| Crystal | Symmetry | Case | Method | Remark | E(ε) − E(0) [meV per atom] |
|---|---|---|---|---|---|
| Ag2NiSn | P4/nmm | +3% biaxial strain in the (110) plane | r²SCAN | doubtful | 9.959 |